Formula	Case	Functional	Remark	Initial-state In 1s core-level binding energy shift relative to the In average in the defect-free film [eV]	Initial-state In 1s core-level shift (CLS) from the same atom's binding energy in the pristine structure [eV]
amorphous In-Zn mixed oxide with a molar In-to-Zn ratio of 1:3	In atom (bonded to 5 O; 3.90 Å from the defect) at an O vacancy (charge +2; the missing O was bonded to 2 In and 2 Zn; nearest metals In at 2.2 Å, Zn at 2.5 Å, Zn at 2.5 Å, In at 2.7 Å and In at 3.2 Å)	DFT (r2SCAN)	not checked against measurements; a learned potential made the glass; without the cell's charged background, about 0.2 eV higher per unit of positive charge; with the core hole its sign may differ	-0.03	0.11